Computed values

Within PBEsol ΔSCF on r²SCAN+rVV10 geometries, a surface Ru atom (bonded to 9 Ru, and to Cl of the adsorbate; 1.2 Å below the adsorbate-free surface's top heavy atom; one of 2 alike) beside intact adsorbed HfCp2Cl2 on Ru(0001), with a quarter layer of O in hcp hollows (2×2) (coverage 0.99 per nm²) (remark: its lab check passed, but had no case like this) is found to have a Ru 3d5/2 binding energy (referenced to the Fermi level, calibrated to one measured line) of 279.72 eV and a Ru 3d5/2 BE shift from the substrate signal of -0.28 eV.